Within r²SCAN, HfZrMo4N6 [P312] (+1% biaxial strain in the (0001) plane) is found to have a (0001) out-of-plane strain of -0.521 %.